Calculated properties

Compound	Symmetry	Functional	Remark	Result
CsNiWCl6	P3m1, #156	r²SCAN+U+rVV10	the magnetic order is undecided	site magnetic moment (max.) 1.90 Bohr magnetons; magnetization 0.00 T; E(lowest non-FM order) − E(FM) -6 meV per magnetic atom
Zn2SiS4	I-4, #82	r²SCAN+rVV10	-	volume per atom 19.7 Å³/atom
CuZnGaS3	C222	r2SCAN	-	heat of formation -0.80 eV atom⁻¹
LuZnSn2	P4/nmm, #129	r2SCAN	-	compression modulus 70 GPa